{"formula": "monoclinic LaYO2Se", "sg": "P2_1/m, no. 11", "xc": "DFT-r2SCAN", "shear modulus [GPa]": 35.4, "Young's modulus [GPa]": 93.0, "Poisson ratio": 0.31, "density [g/cm³]": 5.53, "hydrostatic bulk modulus [GPa]": 81.4, "universal anisotropy index": 2.1}
{"formula": "tetragonal ScIrGaAl4", "sg": "P4/mmm, no. 123", "xc": "DFT-r2SCAN", "shear modulus [GPa]": 71.5, "Young's modulus [GPa]": 177, "Poisson ratio": 0.24, "density [g/cm³]": 5.83, "hydrostatic bulk modulus [GPa]": 113, "universal anisotropy index": 0.34}
{"formula": "monoclinic PdH2S4O14", "sg": "P2_1/c, no. 14", "xc": "r2SCAN+rVV10", "shear modulus [GPa]": 14.0, "Young's modulus [GPa]": 35.4, "Poisson ratio": 0.27, "density [g/cm³]": 3.03, "hydrostatic bulk modulus [GPa]": 23.3, "universal anisotropy index": 1.6}
{"formula": "orthorhombic RhCu2Zn4", "sg": "Cmmm, no. 65", "xc": "DFT-r2SCAN", "shear modulus [GPa]": 42.9, "Young's modulus [GPa]": 116, "Poisson ratio": 0.35, "density [g/cm³]": 8.34, "hydrostatic bulk modulus [GPa]": 127, "universal anisotropy index": 1.7}
{"formula": "tetragonal YIrGaAl4", "sg": "P4/mmm, no. 123", "xc": "DFT-r2SCAN", "shear modulus [GPa]": 72.3, "Young's modulus [GPa]": 177, "Poisson ratio": 0.22, "density [g/cm³]": 6.05, "hydrostatic bulk modulus [GPa]": 106, "universal anisotropy index": 0.20}
{"formula": "tetragonal NbFeCo2", "sg": "P4/mmm, no. 123", "xc": "DFT-r2SCAN", "shear modulus [GPa]": 94.4, "Young's modulus [GPa]": 242, "Poisson ratio": 0.28, "density [g/cm³]": 8.42, "hydrostatic bulk modulus [GPa]": 187, "universal anisotropy index": 0.20}
{"formula": "tetragonal BaRh2Ge2", "sg": "I4/mmm, no. 139", "xc": "DFT-r2SCAN", "shear modulus [GPa]": 43.3, "Young's modulus [GPa]": 108, "Poisson ratio": 0.25, "density [g/cm³]": 7.58, "hydrostatic bulk modulus [GPa]": 63.1, "universal anisotropy index": 1.1}
{"formula": "orthorhombic InAl4S7", "sg": "Pmn2_1, no. 31", "xc": "DFT-r2SCAN", "shear modulus [GPa]": 17.9, "Young's modulus [GPa]": 42.6, "Poisson ratio": 0.19, "density [g/cm³]": 2.55, "hydrostatic bulk modulus [GPa]": 23.1, "universal anisotropy index": 0.42}
{"formula": "rhombohedral Al2(CN2)3", "sg": "R-3c, no. 167", "xc": "DFT-r2SCAN", "shear modulus [GPa]": 58.4, "Young's modulus [GPa]": 149, "Poisson ratio": 0.28, "density [g/cm³]": 2.47, "hydrostatic bulk modulus [GPa]": 95.2, "universal anisotropy index": 3.3}
{"formula": "triclinic LaTi11O20", "sg": "P-1, no. 2", "xc": "r2SCAN+U", "shear modulus [GPa]": 74.3, "Young's modulus [GPa]": 192, "Poisson ratio": 0.29, "density [g/cm³]": 4.60, "hydrostatic bulk modulus [GPa]": 151, "universal anisotropy index": 0.41}
{"formula": "cubic Zr6Ni7Al16", "sg": "Fm-3m, no. 225", "xc": "DFT-r2SCAN", "shear modulus [GPa]": 101, "Young's modulus [GPa]": 244, "Poisson ratio": 0.21, "density [g/cm³]": 5.32, "hydrostatic bulk modulus [GPa]": 142, "universal anisotropy index": 0.11}
{"formula": "tetragonal PdPtAuSn", "sg": "I-4m2, no. 119", "xc": "DFT-r2SCAN", "shear modulus [GPa]": 14.3, "Young's modulus [GPa]": 41.8, "Poisson ratio": 0.46, "density [g/cm³]": 15.2, "hydrostatic bulk modulus [GPa]": 166, "universal anisotropy index": 6.2}
{"formula": "trigonal PtAu2", "sg": "P-3m1, no. 164", "xc": "DFT-r2SCAN", "shear modulus [GPa]": 36.5, "Young's modulus [GPa]": 103, "Poisson ratio": 0.41, "density [g/cm³]": 19.6, "hydrostatic bulk modulus [GPa]": 191, "universal anisotropy index": 1.2}
{"formula": "rhombohedral CoSnF6", "sg": "R-3, no. 148", "xc": "r2SCAN+U", "shear modulus [GPa]": 26.5, "Young's modulus [GPa]": 58.7, "Poisson ratio": 0.11, "density [g/cm³]": 4.51, "hydrostatic bulk modulus [GPa]": 20.7, "universal anisotropy index": 3.8}
{"formula": "CaGeF6", "sg": "R-3", "xc": "DFT-r2SCAN", "shear modulus [GPa]": 18.0, "Young's modulus [GPa]": 36.0, "Poisson ratio": 0.00, "density [g/cm³]": 3.28, "hydrostatic bulk modulus [GPa]": 8.4, "universal anisotropy index": 7.9}
{"formula": "KGaAs2O7", "sg": "P-1", "xc": "DFT-r2SCAN", "shear modulus [GPa]": 37.8, "Young's modulus [GPa]": 92.0, "Poisson ratio": 0.22, "density [g/cm³]": 4.03, "hydrostatic bulk modulus [GPa]": 50.1, "universal anisotropy index": 0.72, "experiment": "density = 4.065 g/cm³ (triclinic, calculated from X-ray cell)"}